{"formula": "WMo2S4TeSe", "case": "atomically thin sheet, both in-plane lattice constants changed by +3%", "xc": "DFT-PBEsol", "remark": "doubtful", "E_vac − E_VBM [eV]": 5.20}
{"formula": "aluminum monoselenide (AlSe)", "case": "atomically thin sheet", "xc": "DFT-r2SCAN", "E_vac − E_VBM [eV]": 5.32}
{"formula": "gallium selenide (GaSe)", "case": "atomically thin sheet, uniaxial ε = -1% along the shortest lattice translation", "xc": "HSE06@PBE", "E_vac − E_VBM [eV]": 6.30}
{"formula": "ZrSSe", "case": "atomically thin sheet", "xc": "DFT-PBE", "E_vac − E_VBM [eV]": 5.84}
{"formula": "tin bismuth indium telluride (SnBiInTe4)", "case": "atomically thin sheet, both in-plane lattice constants changed by +1.5%", "xc": "TPSS", "remark": "doubtful", "E_vac − E_VBM [eV]": 5.01}
{"formula": "SnGeS4", "case": "atomically thin sheet, -2% in-plane uniaxial strain perpendicular to the shortest lattice vector", "xc": "WC", "E_vac − E_VBM [eV]": 6.83}
{"formula": "HfZrS2Se2", "case": "atomically thin sheet", "xc": "WC", "E_vac − E_VBM [eV]": 5.97}
{"formula": "MoSSe", "case": "sheet", "xc": "PBE+SOC", "remark": "doubtful", "E_vac − E_VBM [eV]": 5.93}
{"formula": "titanium tin sulfide (TiSn2S6)", "case": "atomically thin sheet, both in-plane lattice constants changed by +0.75%", "xc": "DFT-PBE", "E_vac − E_VBM [eV]": 6.50}
{"formula": "GST124 (GeSb2Te4)", "case": "atomically thin sheet", "xc": "DFT-PBEsol", "E_vac − E_VBM [eV]": 4.83}
{"formula": "Hf2Sn2S3Se5", "case": "sheet", "xc": "DFT-HSE06", "remark": "doubtful", "E_vac − E_VBM [eV]": 6.50}
{"formula": "SnSb2Te4", "case": "atomically thin sheet, both in-plane lattice constants changed by +3%", "xc": "DFT (LDA)", "E_vac − E_VBM [eV]": 5.22}